compound & system & theory & remark & ground-state Bader charge of Ir [e] & final-state Bader charge of Ir, including the core-hole charge [e] \\
\hline
clean (111) surface of iridium & surface Ir atom (bonded to 9 Ir, and to C of the adsorbate; 0.1 Å above the adsorbate-free surface's top heavy atom) beside intact adsorbed (1,3-cyclohexadiene)(methylcyclopentadienyl)iridium, adsorbed at an areal density of 0.98/nm² & r2SCAN on r2SCAN+rVV10 geometries & partly dissociated, with a bond stretched by over 18% & 0.08 & -0.10 \\